Within PET-OMat-S (machine-learned potential), RbHS (Cmcm) (relaxed at 3 GPa from an Ama2 cell) is found to have an enthalpy relative to the Cmcm structure of 0.030 meV/atom.